α-cristobalite SiO$_{2}$(101) surface with a single-silanol density of 4.9 nm⁻², reaction O-SiH2(SiH3)* + O3 → O-SiH(SiH3)(OOOH)* (oxidant's insertion; following O-H* + Si3H8 → O-SiH2(SiH3)* + SiH4; the grafted Si is bonded to one O of the surface), 1.63 nm² cell / transition-state theory on HSE06-D3(BJ)//r2SCAN+rVV10 (remark: not checked against measurements; one determinant describes ozone poorly) / log₁₀ of the first-order rate constant for reaction from the adsorbed state, in s⁻¹, at 300 °C 9.7 / log₁₀ of the first-order rate constant for reaction from the adsorbed state, in s⁻¹, at 400 °C 10.0